We ran r2SCAN meta-GGA on a (100)-oriented slab of MoFePtNi (roughly 7 angstroms thick) (remark: doubtful) and found that its net magnetization is 0.60 μB per atom.
We ran r2SCAN meta-GGA on Cd_Mg (site 2 of 3) in SrMg9Y2 (C2/m, monoclinic) (site fraction 1/27) (remark: doubtful: it includes the strain energy of another functional's geometry) and found that its substitution energy is -0.49 eV.
When V_Ir^{0} (site 1 of 3) in K3Ir2O6 (R-3, rhombohedral) (44 atoms per supercell) is calculated with HSE06 hybrid DFT, the calculated largest eigenvalue gap in the neighborhood of the Fermi level is 1.218 eV, the calculated energy gap between occupied and unoccupied states is 1.218 eV and the total magnetization of the cell is 3 μB.
When V_Cu^{0} (site 2 of 3) in Ca2YCu9 (C2/m, monoclinic) (36 atoms per supercell) is calculated with EV93, the DOS within ~0.4 eV of EF is 0.534 states/eV per atom.
When the (100) facet of SrCrMn2F8 (Cmmm, orthorhombic) (3.5 Å thick) is calculated with MACE-MPA-0 (machine-learned potential) (remark: not the ground state), the surface energy is 0.47 J/m2.
When Sr2LaSc3Sn2O12 (R3) is calculated with DFT (PBEsol), the volume per atom is 13.0 Å³ per atom.
When Bi substituting for Ge in GeF2 (P212121) (1 in 8) is calculated with DFT-LDA, the calculated largest eigenvalue gap in the neighborhood of the Fermi level is 2.078 eV and the calculated energy gap between occupied and unoccupied states is 0.373 eV.
When V_Pt^{0} (next to 6 Ir and 6 Pt) in Ir4Pt5 (I4/mmm, tetragonal) (27-site supercell, μ_Ir at the Ir-rich limit) is calculated with MS0 (remark: doubtful: it includes the strain energy of another functional's geometry), the defect formation energy is 1.45 eV.
When the (100) facet of In4GaP4As (I-4m2, tetragonal) (4.1 Å thick) is calculated with DFT (PBEsol), the electron affinity is 3.96 eV.
We ran DFT (PBEsol) on Ir_Hf in scheelite-type HfGeO4 (site fraction 1/10) (remark: doubtful: two programs disagree under PBEsol) and found that its substitution energy is 11.27 eV.
When a neutral Pd interstitial in Y3Pd2 (R-3) (30-atom cell, Y-rich) is calculated with SevenNet-0 (machine-learned potential), the defect formation energy is 0.78 eV.
When Al substituting for Si in HfSn2SiO8 (I-4m2) (1 in 4) is calculated with DFT (PBEsol), the total magnetization of the cell is 0.980 μB and the largest atomic spin magnetic moment is 0.089 μB.